- 4H-SiC in P63mc, mercury substitutional on silicon, in its lowest form at each charge: DFT (r2SCAN) (remark: not checked against measurements) (0/1-) level relative to the valence band maximum 0.89 eV, pressure coefficient of the (0/-1) charge transition level with respect to the valence band edge 3 meV/GPa, d[EC − ε(0/-1)]/dP -1 meV/GPa
- W vacancy (V_W) in an unsupported 2H-WSe2 monolayer: rev-vdW-DF2 (remark: such values missed their lab check) (1+/0) level relative to the valence band maximum -0.09 eV, (1+/0) level's depth below the conduction band minimum 1.69 eV, ε(+1/0) − E_vac -5.40 eV, (0/1-) level relative to the valence band maximum 0.92 eV, (0/1-) level's depth below the conduction band minimum 0.67 eV, ε(0/-1) − E_vac -4.39 eV
- bromine atom replacing sulfur in a free-standing 2H-MoS2 monolayer: rev-vdW-DF2 (remark: such values missed their lab check) (1+/0) level relative to the valence band maximum 1.12 eV, (1+/0) level's depth below the conduction band minimum 0.60 eV, ε(+1/0) − E_vac -5.04 eV, (0/1-) level relative to the valence band maximum 1.98 eV, (0/1-) level's depth below the conduction band minimum -0.25 eV, ε(0/-1) − E_vac -4.18 eV
- cubic Cu2O in Pn-3m, silicon in an interstitial position: G0W0 from r2SCAN + r2SCAN relaxation energies (remark: a lower state may be missing; spin-orbit coupling matters here, and is left out; a charge may not be stable; the carriers probably lie mostly on the host's atoms; not converged with the cell's size; not checked against measurements) (2+/1+) level relative to the valence band maximum 0.01 eV, (1+/0) level relative to the valence band maximum 0.23 eV
- m-HfO2, pair made of an oxygen vacancy defect and an aluminum substitutional on hafnium, in its lowest form at each charge: DFT (r2SCAN) (remark: not checked against measurements) (1+/0) level relative to the valence band maximum 3.48 eV, pressure coefficient of the (+1/0) charge transition level with respect to the valence band edge 8 meV/GPa, d[EC − ε(+1/0)]/dP -2 meV/GPa
- zircon (ZrSiO4), copper in an interstitial position: DD-RSH-CAM (remark: a lower state may be missing; the carriers may be the host's own; less sure for a partly filled d or f shell; this method missed its lab check) (3+/2+) level relative to the valence band maximum 0.80 eV, (3+/2+) level's depth below the conduction band minimum 7.18 eV, (2+/1+) level relative to the valence band maximum 4.09 eV, (2+/1+) level's depth below the conduction band minimum 3.89 eV, (1+/0) level relative to the valence band maximum 6.66 eV, (1+/0) level's depth below the conduction band minimum 1.32 eV
- Ge4Se3S in P-1, C on Ge's site, an ordered alloy, on the 2i site with 3 Se neighbours at a mean 2.55 Å: r2SCAN+rVV10 with HSE06 band edges (1+/0) level relative to the valence band maximum 0.55 eV, (1+/0) level's depth below the conduction band minimum 0.91 eV
- H adatom on a freestanding 2H-WS2 monolayer: rev-vdW-DF2 (remark: the same atoms are lower as another defect; such values missed their lab check) (1+/0) level relative to the valence band maximum 0.92 eV, (1+/0) level's depth below the conduction band minimum 0.94 eV, ε(+1/0) − E_vac -5.01 eV
- alpha-Al2O3 in R-3c, selenium substitutional on oxygen, net spin 1 μB at charge +3 and 0 μB at charge +2, in a metastable form at charge +3: DFT (r2SCAN) (remark: one charge is never the lowest (negative U); this method missed its lab check) (3+/2+) level relative to the valence band maximum 0.51 eV, (3+/2+) level's depth below the conduction band minimum 6.64 eV
- Zn_Sn point defect in suspended monolayer SnO: hybrid DFT (HSE06) (remark: the defect holds the carrier little better than the perfect sheet does; such values missed their lab check) (2+/1+) level relative to the valence band maximum -0.35 eV, (2+/1+) level's depth below the conduction band minimum 4.34 eV, ε(+2/+1) − E_vac -6.45 eV, (1+/0) level relative to the valence band maximum 0.01 eV, (1+/0) level's depth below the conduction band minimum 3.98 eV, ε(+1/0) − E_vac -6.09 eV
- AlSb in F-43m, interstitial Zn: G0W0 from r2SCAN + r2SCAN+rVV10 relaxation energies (remark: a charge may not be stable; a lower state may be missing; spin-orbit coupling matters here, and is left out; not converged with the cell's size; not checked against measurements) (2+/1+) level relative to the valence band maximum 0.28 eV
- Ga atom dissolved interstitially in amorphous SiO2, mean over cells' lowest sites: r2SCAN+rVV10 on r2SCAN geometries (remark: not checked against measurements; a learned potential made the glass) (3+/1+) level relative to the valence band maximum 0.45 eV, (1+/0) level relative to the valence band maximum 4.65 eV